Simulation summary

r2SCAN meta-GGA run on Fe3Si [Fm-3m], Pt substituting for Fe (next to 4 Fe and 4 Si), 1 in 24 (remark: doubtful) finished: substitution energy = -0.81 eV
TM run on 6R-TaS2 [R3m], tellurium incorporated on the tantalum sublattice (site 2 of 2), substituted fraction x = 1/8 (remark: doubtful: it includes the strain energy of another functional's geometry) finished: substitution energy = 4.83 eV